Simulation summary

| compound | symmetry | functional | γ_surf [J/m^2] |
|---|---|---|---|
| monoclinic Ag8Mg16Ga7SnPS31(010) slab | Cm | DFT (r2SCAN) | 0.58 |
| monoclinic La5YTi6Sb6O36(110) slab | C2 | DFT (r2SCAN) | 1.23 |